| Crystal | Symmetry | Functional | Enthalpy of formation [eV per atom] |
|---|---|---|---|
| TaPd5Zn | P4/mmm | r2SCAN | -0.45 |
| C$_{4}$H$_{8}$BF$_{4}$N$_{5}$ | P$\bar{1}$ | r2SCAN+rVV10 | -0.91 |
| Y$_{3}$PSe$_{2}$ | P$\bar{3}$m1 | r2SCAN | -2.03 |
| Ni$_{6}$AuZn$_{5}$ | P2/m | r2SCAN | -0.19 |